When the O-S pair (O<sub>i</sub>–S<sub>O</sub>) in α-quartz silicon(IV) oxide (P3<sub>2</sub>21) (charge -1, spin 1/2, about C1 symmetry, nucleus: O with 2 Si at 1.60 to 1.64 Å, 3.03 Å from the atom with the most spin) is calculated with DD-PBE0 on HSE06 geometries (remark: this charge is never the stable one), the ¹⁷O A<sub>iso</sub> is -2.21 MHz, the anisotropic ¹⁷O hyperfine coupling constant b (A∥ = a + 2b) is -1.49 MHz, the ¹⁷O quadrupolar coupling constant C<sub>Q</sub> is -5.85 MHz and the site spin magnetisation (Voronoi-cell integration) is 0.010 electrons.
We ran DFT-HSE06 on vanadium (V, which isn't a vacancy) on Zr's site in monoclinic ZrO2 (P21/c) (charge 0, spin 1/2, about C1 symmetry, nucleus: O with 1 V at 1.90 Å and 2 Zr at 2.09 to 2.10 Å, 1.9 Å from the atom with the most spin) and found that its ¹⁷O A<sub>iso</sub> is 3.72 MHz, its anisotropic ¹⁷O hyperfine coupling constant b (A∥ = a + 2b) is -4.37 MHz, its ¹⁷O quadrupolar coupling constant C<sub>Q</sub> is -2.17 MHz, its EFG asymmetry parameter η is 0.49, its site spin magnetisation (Voronoi-cell integration) is 0.001 electrons and its s-orbital spin population in the atom's PAW sphere is -0.001 electrons.
We ran r2SCAN+rVV10 on the reaction Ga-O + CH3OH → Ga-OCH3 + H-O of one molecule with one Ga-O bond in amorphous InGaZnO4 (at one 1.84 Å bond picked for a low transition state, with the attacked Ga bonded to 4 O, and the leaving O to 3 Ga at angles of 114° and 152° to the bond, with the molecule beside it, before it reacts) (remark: a learned potential made the glass) and found that its net atomic charge on the attacked Ga (Bader) is 1.89 e, its Bader charge q(O) of the leaving atom is -1.32 e, its Bader charge q of the O from the incoming molecule is -1.25 e and its partial charge (Bader) on the transferred H is 0.66 e.
We ran DFT-r2SCAN on the 11 O atoms (those within 4 Å of the defect) at an O vacancy (charge +2; the missing O was bonded to 1 In, 1 Ga and 2 Zn; nearest metals Zn at 2.6 Å, In at 2.6 Å, Ga at 2.7 Å, Zn at 2.8 Å and Ga at 3.2 Å) in amorphous In-Ga-Zn-O (In:Ga:Zn = 1:1:4) (remark: not checked against measurements; a learned potential made the glass; without the cell's charged background, about 0.2 eV higher per unit of positive charge) and found that its average initial-state O 1s BE shift vs. the same atoms in the defect-free cell is 0.16 eV.
We ran r2SCAN+rVV10 on a surface Hf atom (bonded to 5 O, and to S of the adsorbate; 1.7 Å below the adsorbate-free surface's top heavy atom) beside reacted H2S (split into SH (on Hf) and H (on O)) on pristine am-HfO<sub>2</sub> surface (adsorption density 0.84 nm⁻²) (remark: one small patch, and a learned potential made the glass; other products may be lower) and found that its shortest Hf–O bond length is 2.03 Å, its longest Hf–O bond length is 2.23 Å and its surface–adsorbate Hf–S bond length is 2.48 Å.
When Al(C<sub>2</sub>H<sub>5</sub>)<sub>2</sub>Cl on Al-terminated θ-CuAl<sub>2</sub>(001) is calculated with detailed balance with unit sticking on optB88-vdW//rev-vdW-DF2 (remark: the same calculation in rev-vdW-DF2 missed its lab check on binding energies), the log10 k<sub>des</sub>(200 °C) in s⁻¹ is 1.0.
We ran r2SCAN+rVV10 on a surface Ti atom (bonded to 6 O; 1.5 Å below the adsorbate-free surface's top heavy atom) beside intact adsorbed MoO2Cl2 on hydroxylated anatase TiO<sub>2</sub> (001) facet with 4.7 singly coordinated OH groups per nm² (adsorption density 0.78 nm⁻²) (remark: the real surface's full reconstruction is left out) and found that its shortest Ti–O bond length is 1.81 Å and its longest Ti–O bond length is 2.12 Å.
When an ordered alloy with Y substituting for 1 of 16 Ru atoms in Ru (elemental ruthenium) (P6<sub>3</sub>/mmc) (cell formula Ru<sub>15</sub>Y, SG P-6m2, charge 0, tensile axis [0001], other σ<sub>ij</sub> = 0) is calculated with DFT-PBEsol, the σ<sub>true</sub> (tension, ε = 1%) is 4.45 GPa, the σ<sub>true</sub> (tension, ε = 2.5%) is 10.6 GPa, the σ<sub>true</sub> (tension, ε = 5%) is 19.3 GPa, the σ<sub>true</sub> (tension, ε = 7.5%) is 25.8 GPa, the σ<sub>true</sub> (tension, ε = 10%) is 29.4 GPa and the σ<sub>true</sub> (tension, ε = 12.5%) is 30.8 GPa.
We ran DD-r2SCAN on the Co-C pair (Co<sub>i</sub>–C<sub>Si</sub>) in Si (elemental silicon) (net magnetization 2 μB (q = +1), 1 μB (q = 0)) (remark: the pair isn't bound at some charges; such values missed their lab check) and found that its vertical emission energy for radiative electron capture at charge state +1 is 0.39 eV, its vertical electron photoionization energy of the defect in charge state 0 is 1.03 eV, its vertical emission energy for radiative hole capture at charge state 0 is 0.12 eV and its vertical photoionisation energy for hole release from charge state +1 is 0.76 eV.
When the reaction Co(acac)3* → Co(acac)2* + acac* on Si-terminated CoSi2(111) precovered with 2.0 acac per nm² (1.49 nm² cell, acac: acetylacetonate) is calculated with harmonic transition-state theory on RPBE//rev-vdW-DF2 (remark: the surface itself rearranges; a lower path may have been missed; DFT didn't follow the whole path; may be too fast, as any rise to the separated fragments isn't counted; the reactant is unbound in this method, so this means little), the lg(k<sub>fwd</sub>/s⁻¹) at 200 °C is -27.5, the lg(k<sub>fwd</sub>/s⁻¹) at 300 °C is -21.0 and the lg(k<sub>fwd</sub>/s⁻¹) at 400 °C is -16.3.
We ran DFT-PBEsol on the band of the rock of CH3 bonded to C (mixed with the twist of CH2 bonded to C and Zn; twist of CH2 bonded to C and Rh; the highest in wavenumber of 4 such; 2 modes per cell) at the reacting site after the step ZnEt2 → ZnEt* + Et* on bare Rh(111) (1.0 nm² cell) (remark: such values missed their lab check in r2SCAN+rVV10; the product may have lower forms) and found that its intensity-weighted band centre (harmonic) is 1163 cm⁻¹.
When an ordered monolayer of the thiol C10H5F17S (R-SH → RS* + ½ H2, R = 1H,1H,2H,2H-perfluorodecyl) on bare (100) surface of ZrN is calculated with BEEF-vdW on rev-vdW-DF2 geometries (remark: not checked against measurements; a small difference, which magnifies errors), the ΔE<sub>rxn</sub> per additional molecule for a coverage change from 2.73 to 3.18 nm⁻² (exothermic if negative) is -2.1 eV and the ΔE<sub>rxn</sub> per additional molecule for a coverage change from 3.18 to 3.82 nm⁻² (exothermic if negative) is -2.1 eV.
When substitutional Au in cubic diamond (carbon) (charge +1, spin 1, about C3v symmetry, nucleus: C with 4 C at 1.52 to 1.55 Å, 3.94 Å from the atom with the most spin, mean of 6 alike) is calculated with r2SCAN on HSE06 geometries (remark: in a test radical the isotropic part was over 25% off the all-electron value), the A<sub>iso</sub>(¹³C) is 18.2 MHz and the dipolar part of the ¹³C hyperfine interaction, (A∥ − A<sub>iso</sub>)/2 is 2.33 MHz.
We ran G0W0@ωB97X-D3(BJ)//ωB97X-D3(BJ) on gaseous Te(NEt2)(OH) (name: (diethylamido)(hydroxo)tellurium) (remark: not checked against measurements) and found that its IE of occupied level 8, numbered from the top with degenerate levels merged is 13.2 eV, its IE of occupied level 9, numbered from the top with degenerate levels merged is 13.5 eV, its IE of occupied level 10, numbered from the top with degenerate levels merged is 13.8 eV, its IE of occupied level 11, numbered from the top with degenerate levels merged is 14.3 eV, its IE of occupied level 12, numbered from the top with degenerate levels merged is 15.4 eV and its IE of occupied level 13, numbered from the top with degenerate levels merged is 15.5 eV.
We ran rev-vdW-DF2 on the dissociation of Co(CO)<sub>3</sub>(NO)* into Co(CO)<sub>2</sub>(NO)* and CO* on the Co/Si-terminated CoSi(100) surface precovered with 13.7 Si atoms per nm² (in-plane cell area 1.17 nm²) (remark: this method missed its lab check on clean surfaces' barriers) and found that its saddle-point energy with respect to the gaseous reactant is -1.17 eV.
When a surface O atom (bonded to 2 Ga, and to Ga of the adsorbate; 1.7 Å below the adsorbate-free surface's top heavy atom) beside the adsorbed product of the step O-GaEt2* + O3 → O-GaEt(CH2CH2-OOOH)* (earlier: GaEt3 binds at O-H and loses Et as C2H6) on hydroxylated β-Ga2O3(010), with 5.8 terminal OH and 5.8 bridging OH per nm² (coverage 0.73 per nm²) is calculated with r2SCAN ΔSCF on r2SCAN+rVV10 geometries (remark: its lab check passed, but had no case like this; the product may have lower forms), the E<sub>B</sub>(O 1s) (adsorbate-free surface E<sub>vac</sub> = 0, calibrated to one experimental line) is 535.85 eV, the O 1s relative binding energy (substrate line set to zero) is 0.11 eV, the initial-state term of ΔE<sub>B</sub>(O 1s) relative to the substrate line is 0.16 eV and the screening component of the substrate-referenced oxygen 1s binding-energy shift is -0.05 eV.
When a Hf atom (bonded to 6 O at 2.01 to 2.22 Å; 2.2 Å from the defect's centre; 1.1 Å into the orthorhombic Hf0.5Zr0.5O2 from the interface) at an O vacancy (charge +2; at the interface) in a stack of orthorhombic Hf0.5Zr0.5O2(100) on amorphous Al2O3 is calculated with r2SCAN ΔSCF on HSE06 geometries (remark: atoms' shifts narrowly missed their lab check; one small model of the interface; the alloy is an ordered stand-in; the frozen core made Hf's shifts 21% too large in test molecules), the Hf 4f core-level binding energy shift, referenced to the mean line inside orthorhombic Hf<sub>0.5</sub>Zr<sub>0.5</sub>O<sub>2</sub> without the defect is 1.04 eV.
We ran HSE06 ΔSCF on a Si atom (bonded to 1 H at 1.62 Å, 1 O at 1.62 Å and 2 Si at 2.32 to 2.33 Å; bonded to the added H; 1.1 Å into the Si from the interface) at interstitial H (charge +1; 0.6 Å into the Si from the interface) in a stack of SiO<sub>2</sub>/Si(110) (remark: atoms' shifts narrowly missed their lab check; one small model of the interface; the frozen core made Si's shifts 12% too large in test molecules) and found that its ΔE<sub>B</sub>(Si 2p) referenced to the mean E<sub>B</sub> inside the Si without the defect is 2.06 eV.
We ran DD-PBE0 on HSE06 geometries on K on Al's site in wurtzite AlN (P63mc) (charge -1, spin 1/2, about Cs symmetry, nucleus: Al with 4 N at 1.86 to 1.89 Å, 1.88 Å from the atom with the most spin, mean of 2 alike) (remark: the isotropic part lacks core polarization) and found that its isotropic ²⁷Al HFCC is -27.5 MHz and its axial part b of the aluminum-27 hyperfine interaction (A∥ = A<sub>iso</sub> + 2b) is 0.72 MHz.
We ran r2SCAN ΔSCF on r2SCAN+rVV10 geometries on an N atom (bonded to N, and to 2 Ta of the surface) of intact adsorbed N2 on distorted cubic TaN(100) without adsorbates (adsorption density 0.65 nm⁻²) (remark: its lab check passed, but had no case like this; the thin slab distorts; the surface is metastable, as it has a lower form; the slab is probably too thin, so it may be 0.4 eV off) and found that its N 1s binding energy (referenced to the Fermi level, calibrated to one measured line) is 398.79 eV, its N 1s relative binding energy (substrate line set to zero) is 0.37 eV, its initial-state term of ΔE<sub>B</sub>(N 1s) relative to the substrate line is 0.69 eV and its screening component of the substrate-referenced nitrogen 1s binding-energy shift is -0.32 eV.
When the band of the bend of CH bonded to two C and Ru (mixed with the C-C stretch of CH bonded to two C and Ru; the highest in wavenumber of 6 such; 2 modes per cell) at the reacting site after the step RuCp2 → Ru(C5H5)* + C5H5* on uncovered (110) face of molybdenum (in-plane cell area of 1.1 nm²) is calculated with r2SCAN+rVV10 (remark: the product may have lower forms), the contrib. of named motion to band is 59 %.
When Li_i at the B-terminated core of the 30° Shockley partial in cubic BAs (boron monoarsenide) (F-43m) (Burgers vector 1/6⟨112⟩, line along ⟨110⟩, glide plane (111), core structure: glide set, with its core atoms paired along the line, one defect per 13.5 Å of line) is calculated with dielectric-dependent r2SCAN hybrid on r2SCAN geometries (remark: the same calculation in r2SCAN missed its lab check in Si; includes the potential of a charged line, which depends on the cell), the segregation energy to the dislocation for charge state +1, sign chosen so that positive means attraction is 1.03 eV.
When a Ga atom (bonded to 5 O at 1.86 to 2.05 Å) in amorphous InGaO_x (In/Ga = 1/1) (quenched structure 5, no defects) is calculated with HSE06 on r2SCAN geometries (remark: such values missed their lab check; a learned potential made the glass), the ⁷¹Ga quadrupole coupling constant (C_Q) is -14.8 MHz.
When Cl interstitial in amorphous In-Ga-Zn-O (In:Ga:Zn = 1:2:1) (average over sites) is calculated with HISS + transition-state theory with r2SCAN prefactors (remark: a learned potential made the glass; not checked against measurements; a lower hop is often missed; one hop doesn't show how mobile it is), the log10 k<sub>hop</sub> for Cl relocating by its lowest-barrier hop, k in s⁻¹, q = -1, 100 °C is -5.9, the log10 k<sub>hop</sub> for Cl relocating by its lowest-barrier hop, k in s⁻¹, q = -1, 250 °C is -0.5 and the log10 k<sub>hop</sub> for Cl relocating by its lowest-barrier hop, k in s⁻¹, q = -1, 400 °C is 2.4.
We ran RPBE on a Si dangling bond (backed by two Si and one O) near the interface of HfSiO4 on Si(001) (0.7 Å into the Si from interface 1, the upper (001) face of Si against HfSiO4, total charge 0, reaction: among the atoms of Si• + HCl, a step that breaks O-Hf and O-H and forms Si-H and Si-Cl) (remark: one path at one site in one model; a more direct path may be much lower; not checked against measurements) and found that its transition-state energy, E<sub>TS</sub>, with the bare neutral dangling bond and HCl in the gas phase as the energy zero is 1.74 eV.
We ran DFT-HSE06 on Si on C's site near the interface of SiO2 on the polar faces of 4H-SiC (model 3) (6.4 Å into the 4H-SiC from interface 1, the Si face, (0001), of 4H-SiC against SiO2, at a site bonded to 4 Si) (remark: one site in one model) and found that its net magnetic moment (spin only) in charge state 0 is 0.00 μB, its shortest bond distance from the Si atom, to a neighboring Si, charge state 0 is 2.152 Å and its net atomic charge on the Si atom from IAO population analysis, charge state 0 is -0.28 e.
We ran DFT-r2SCAN on a single H at an O vacancy in amorphous In-Ga-Sn-Zn-O with atomic ratio In:Ga:Sn:Zn = 2:1:1:2 (charge: -1, H–Ga bond: 1.62 Å, H–Sn bond: 1.86 Å, nearest O to H: 2.54 Å) (remark: a learned potential made the glass; this method's wavenumbers just missed their lab check) and found that its maximum harmonic vibrational wavenumber of H is 2005 cm⁻¹ and its H Bader charge is -0.49 e.
When the H-Se pair (H<sub>i</sub>–Se<sub>S</sub>) in molybdenite (moly disulfide) (P6<sub>3</sub>/mmc) (2H polytype, at the measured lattice, charge 0, C1 symmetry, local vibrational mode: the 3rd highest of 3, a bend or wag of H across its bond to S) is calculated with DFT-HSE06, the harmonic vibrational frequency is 575 cm⁻¹.
We ran HSE06 (relaxed in HSE06) on self-trapped holes (a peroxide at charge +2) in amorphous Ga-Zn oxide (Ga:Zn = 1:1) (on atoms within a few Å of an O site at the VBM, initially bonded to Ga (1.85 Å), Zn (1.92 Å) and Zn (2.04 Å)) (remark: a learned potential made the glass; not checked against measurements, and a related check on crystals missed; one site in one model; a lower form of another sort isn't counted) and found that its effective U parameter (correlation energy) is -1.02 eV.
When the gas-phase proton-transfer reaction Mo(OH)<sub>3</sub>F<sub>3</sub> + H<sub>2</sub>O → Mo(OH)<sub>4</sub>F<sub>2</sub> + HF is calculated with ωB97M-V//ωB97X-D3(BJ), the κ<sub>Eck</sub> at 100 °C for the highest-lying TS is 1, the κ<sub>Eck</sub> at 200 °C for the highest-lying TS is 1, the κ<sub>Eck</sub> at 300 °C for the highest-lying TS is 1 and the κ<sub>Eck</sub> at 400 °C for the highest-lying TS is 1.
When CF<sub>2</sub> on clean RuO<sub>2</sub>(110) (molecularly adsorbed at 0.85 per nm²) is calculated with rev-vdW-DF2, the shortest C(adsorbate)-Ru(surface) bond length is 2.17 Å.
We ran ωB97M-V/C-PCM//B3LYP-D4 on the aqueous reaction H15FSi10 (SMILES F[Si]12[SiH2][SiH]3[SiH2][SiH]([SiH2][SiH]([SiH2]3)[SiH2]1)[SiH2]2) + NH2OH → H18FNOSi10 (SMILES NO[Si]1(F)[SiH2][SiH]2[SiH2][SiH]([SiH3])[SiH2][SiH]([SiH2]2)[SiH2]1) (purely implicit solvation in pure water, undissociated molecules at 1 M) (remark: checked against only a few measurements) and found that its reaction Gibbs energy Δ<sub>r</sub>G at 25 °C is -53.5 kJ/mol.